compound & symmetry & case & theory & result \\
\hline
Ag$_2$SbBS$_4$ & No. 31 & neutral boron vacancy, 32-atom cell & r2SCAN & average nearest-neighbor outward relaxation at the defect site 0.178 angstrom; maximum host-atom displacement Δr$_{max}$ 0.618 angstrom \\
Ni$_4$La$_2$GeP$_3$ & No. 99 & - & PBEsol+DMFT & highest long-lived on-site d-electron moment in the paramagnetic (PM) phase 0.040 Bohr magnetons; largest instantaneous d-shell magnetic moment 0.990 Bohr magnetons \\